Formula  Case  Functional  Remark  Shortest bond from adsorbate F to surface Hf [Å]  Shortest hydrogen bond (F-H···F, from the adsorbate's H to the acceptor) [Å]  Largest change in F-H bond length on adsorption [Å]
HF/fluorinated m-HfO2(-111) (18.3 F nm⁻²)  molecular adsorption, coverage 0.76 nm⁻²  r2SCAN+rVV10  the surface is metastable, as it has a lower form; a bond of the surface opens  2.25  1.34  0.084